Computed values

We ran PBEsol on a (10-10)-oriented slab of NiSn2Zn (approximately 7 Å thick, with In on the outermost Sn sites) (remark: doubtful) and found that its density of states within about 0.2 eV of the Fermi energy is 0.558 states/eV per atom.
We ran revPBE+D3(BJ) on the (001) orthorhombic Bi2Ca surface (Cmcm) (slab thickness = 6.8 Å) (remark: doubtful) and found that its density of states within about 0.2 eV of the Fermi energy is 0.939 states/eV per atom.
We ran PBE0@PBE on the (110) cubic GaP surface (slab thickness = 11.7 Å) and found that its computed E_gap is 2.52 eV. In the lab, bulk GaP (F-43m) shows a band gap of 2.27 eV.
We ran r²SCAN+D3(BJ) on an atomically thin sheet of orthorhombic OSn (Pmn2_1) (3 monolayers) and found that its cleavage energy is 0.35 J/m^2.